Computed values

NbB2 in #191, O at an interstitial site (O_i), in equilibrium with H2O and H2 at 1 bar each, compound phases excluded by RPBE on rescaled r2SCAN geometries (remark: not checked against measurements; the real crystal is probably full of vacancies, unlike this ideal one) -> log10 of the equilibrium concentration of dissolved O in atoms per host atom at 100 °C -61.1, log10 of the equilibrium concentration of dissolved O in atoms per host atom at 400 °C -34.9, log10 of the equilibrium concentration of dissolved O in atoms per host atom at 800 °C -22.6
TaB2 in #191, O at an interstitial site (O_i), in equilibrium with H2O and H2 at 1 bar each, compound phases excluded by r²SCAN (remark: not checked against measurements; the real crystal is probably full of vacancies, unlike this ideal one) -> log10 of the equilibrium concentration of dissolved O in atoms per host atom at 100 °C -54.0, log10 of the equilibrium concentration of dissolved O in atoms per host atom at 400 °C -30.9, log10 of the equilibrium concentration of dissolved O in atoms per host atom at 800 °C -20.1
RuTi in #221, O at an interstitial site (O_i), p(O2) = 1 bar, compound formation neglected by r²SCAN (remark: not checked against measurements; beyond the dilute limit, so only a formal value) -> log10 of the equilibrium concentration of dissolved O in atoms per host atom at 100 °C 16.5, log10 of the equilibrium concentration of dissolved O in atoms per host atom at 400 °C 7.2, log10 of the equilibrium concentration of dissolved O in atoms per host atom at 800 °C 3.0
V2AlC in #194, O at an interstitial site (O_i), in equilibrium with H2O and H2 at 1 bar each, compound phases excluded by PBEsol on rescaled r2SCAN geometries (remark: not checked against measurements; beyond the dilute limit, so only a formal value) -> log10 of the equilibrium concentration of dissolved O in atoms per host atom at 100 °C 6.9, log10 of the equilibrium concentration of dissolved O in atoms per host atom at 400 °C 2.6, log10 of the equilibrium concentration of dissolved O in atoms per host atom at 800 °C 0.7